We ran r²SCAN on Hf8Al3GaS2 (space group P1) and found that its ΔH_f is -0.73 eV/atom.
When a neutral Sb vacancy defect (site 2 of 4) in monoclinic SnGeSb₄Te₈ (space group Pm) (supercell of 28 atoms) is calculated with LDA, the calculated highest occupied to lowest unoccupied eigenvalue gap is 0.000 eV.
When a (001)-oriented cubic lead(IV) sulfide surface (space group Pa3̄) (10.3 Å thin film) is calculated with mBEEF, the CBM depth below vacuum is 3.21 eV.
We ran r²SCAN+D3(BJ) on Ca2SCl2 (space group P-3m1) and found that its volume per atom is 25.4 Å3/atom.
We ran GGA-PBEsol on monoclinic Cu₄ScInAl₂S₄Se₄ (space group C2) and found that its ΔH_f is -0.73 eV/atom.
We ran r²SCAN on hexagonal Sc₄C₂SSe (space group P6̄m2) and found that its cell length a is 3.477 Å and its unit cell dimension c is 12.11 Å.
When a neutral C interstitial in HfZr3P4 (space group Pm-3m) (32-atom cell) is calculated with GGA-PBEsol, the density of states within about 0.4 eV of the Fermi energy is 0.422 states/eV per atom.
When a 2D slab of monoclinic Ga₃TeSeS (space group Cm) (1 monolayer) is calculated with PET-OMAD-S+D3(BJ) (machine-learned potential), the ΔH_f is -0.38 eV/atom.
When a (10-10) film of Be3N2 (about 7 Å thick) is calculated with HISS, the CBM depth below vacuum is 1.81 eV.
We ran r²SCAN on tetragonal Rh₄Co₅ (space group I4/mmm) and found that its ΔH_f is 0.03 eV/atom.
When a neutral Y vacancy defect (6-fold site) in hexagonal Y₄GaN₃ (space group P6₃/mmc) (pure-element reservoirs, 48-atom supercell) is calculated with PET-MAD-S 1.6 (machine-learned potential), the formation enthalpy is 4.64 eV.
When a 2D slab of rhombohedral cobalt(III) chloride (space group R3̄) (1 monolayer) is calculated with HSE, the calculated E_g^dir is 3.519 eV and the hole effective mass (harmonic mean over directions) is 1.274 m_e.